{"compound": "a free-standing (001) film of 13 cation layers cut from rutile (P42/mnm) GeO2", "system": "bare", "method": "r²SCAN+rVV10", "remark": "not checked against measurements", "surface energy (mean of both faces) [J/m²]": 2.57, "energy relative to the bulk rutile (P42/mnm) phase [meV per cation]": 479.0, "magnitude of the difference between its faces' vacuum levels [eV]": 0.00}
{"compound": "amorphous InGaZnO4 of low density (4.75 g/cm³)", "system": "Zn atom (neighbours O at 1.92, 1.96 and 1.98 Å; H at 1.62 Å; nearest metal Zn at 2.74 Å; 1.62 Å from the defect) at interstitial H (charge -1; as H on metal; nearest metals Zn at 1.6 Å, Zn at 1.7 Å, Ga at 3.7 Å, In at 3.8 Å and Zn at 3.9 Å)", "method": "DFT-r2SCAN", "remark": "not checked against measurements; a learned potential made the glass; usually not the lowest form at this charge; includes a lasting rearrangement of the glass; without the cell's charged background, about 0.2 eV higher per unit of positive charge; with the core hole its sign may differ", "initial-state Zn 1s binding-energy shift (relative to its element's mean in the defect-free film) [eV]": 0.17, "initial-state Zn 1s binding-energy shift (relative to the same atom without the defect) [eV]": 0.30}
{"compound": "gaseous HfF2Cl", "system": "name: chlorodifluorohafnium", "method": "binary-encounter-Bethe (BEB) theory on Hartree-Fock orbitals with an ωB97M-V threshold", "remark": "not checked against measurements; Hartree-Fock's electronic state may differ from DFT's", "peak total electron-impact ionization cross section [Å²]": 8.48, "electron energy at the peak of the ionization cross section [eV]": 87}
{"compound": "rutile-structured TiO2 with 2 yttrium substituted for titanium and 1 missing oxygen atom per 8 formula units", "system": "(101) film strained to lattice-match RuO2, minimum-energy configuration among those sampled, P1 space group, ideal rutile coordinate system", "method": "DFT (LDA)", "remark": "not checked against measurements; the rutile cell is partly reconstructed", "lattice constant a [Å]": 4.596, "lattice constant b [Å]": 4.438, "lattice constant c [Å]": 3.182, "volume per formula unit [Å³]": 32.12, "largest deviation of a cell angle from 90° [degrees]": 6.9}
{"compound": "dissociative electron ionisation of an isolated OsO3F molecule into OsO2F⁺, atomic oxygen and 2 outgoing electrons", "method": "ωB97M-V//ωB97X-D3(BJ)", "remark": "not checked against measurements", "thermochemical threshold energy at 0 K [eV]": 13.85}
{"compound": "the gas-phase dissociation MoCp(allyl)(CO)2 → MoCp(allyl)(CO) + CO", "method": "PBE0-D3(BJ)//ωB97X-D3(BJ)", "remark": "not checked against measurements; a ground state's spin is unsure", "bond dissociation energy at 0 K [eV]": 2.26}
{"compound": "4H-SiC", "space_group": "P63mc", "system": "boron-oxygen pair (B_C–O_C), energetically preferred configuration in each charge state", "method": "DFT-r2SCAN", "remark": "not checked against measurements", "lowest principal value of the elastic dipole (positive if it expands the crystal) (charge +1, Fermi level at the valence band top) [eV]": 4.4, "middle principal value of the elastic dipole (positive if it expands the crystal) (charge +1, Fermi level at the valence band top) [eV]": 5.2, "highest principal value of the elastic dipole (positive if it expands the crystal) (charge +1, Fermi level at the valence band top) [eV]": 7.3}
{"compound": "the gas-phase dissociative electron attachment e⁻ + GaH(OH)2 → Ga(OH)2 + H⁻", "method": "B2GP-PLYP-D3(BJ)//ωB97X-D3(BJ)", "remark": "not checked against measurements", "thermochemical threshold energy at 0 K [eV]": 2.81}
{"compound": "Sn in place of one Nb atom 3.3 Å below the Si-terminated NbSi2(10-12) surface", "method": "rev-vdW-DF2", "remark": "this method missed its lab check on pure metals; metastable, as a structure with a displaced host atom lies lower", "substitution energy (Sn taken from solid α-Sn, Nb returned to solid Nb) [eV]": 4.09, "segregation energy (from the like site 4.1 Å deep, negative if this site is favored) [eV]": -0.42}
{"compound": "(0001)-oriented α-Al2O3 with a hydroxylated surface (15.3 bridging OH sites/nm²)", "system": "band of the O-H stretch of hydrogen-bonded OH bonded to two Al (the 3rd highest in wavenumber of 3 such; one mode per cell) at the reacting site after the step O-H* + SiMe3Cl → O-SiMe3* + HCl, in-plane cell area of 1.4 nm²", "method": "r²SCAN+rVV10", "remark": "such values missed their lab check in r2SCAN+rVV10; the product may have lower forms; rough for a hydrogen-bonded group", "anharmonic wavenumber (Morse estimate) [cm-1]": 3519}
{"compound": "SiHCl3 on mono-H-terminated Si(100)-(2×1), both dimer atoms carrying one H each", "system": "non-dissociative adsorption, θ = 0.85 nm⁻²", "method": "r²SCAN+rVV10", "remark": "not checked against measurements", "adsorption energy (negative if bound) [eV]": -0.30}
{"compound": "bare Ru(0001) against SiOCH (modelled by methylated amorphous SiO2 with 2.8 Si-CH3 and 1.4 OH per nm²)", "system": "initial uptake of tricarbonyl(trimethylenemethane)ruthenium after the inhibitor bis(dimethylamino)dimethylsilane (100 Pa; a layer with a one-molecule gap in each cell wherever it stays, which leaves SiOCH with none), p_precursor = 10 Pa", "method": "transition-state theory on optB88-vdW//r²SCAN+rVV10 (no better than guessing on published processes)", "remark": "r2SCAN+rVV10 missed its lab check on sticking probabilities; first steps on ideal surfaces, not a film's selectivity; one patch of a glass that a learned potential made; the limits are for a further step that takes 1 s or no time; the slab may have a lower form; this approach missed its lab check on selectivity; uptake on Ru(0001) may be too high; uptake on SiOCH may be too low", "lower limit of log10 of the uptake rate on Ru(0001) over that on SiOCH (250 °C)": 7.5, "lower limit of log10 of the uptake rate on Ru(0001) over that on SiOCH (350 °C)": 7.0, "upper limit of log10 of the uptake rate on Ru(0001) over that on SiOCH (250 °C)": 9.1, "upper limit of log10 of the uptake rate on Ru(0001) over that on SiOCH (350 °C)": 10.5}